First-principles data

WC run on molybdenum (001) in Im-3m, film 11.0 angstroms in thickness (remark: doubtful: it includes the strain energy of another functional's geometry) finished: surface energy = 3.69 J/m²; vs measured: Mo (Im-3m): mean surface energy 1.96 J/m² (solid at melting point)